DFT results

BaCa2Ag2Ga2 in R-3m by vdW-DF (remark: doubtful: it relaxed to a cell whose proportions differ from the given one's by over 8%) -> density of states within about 0.2 eV of the Fermi level 0.940 states/eV per atom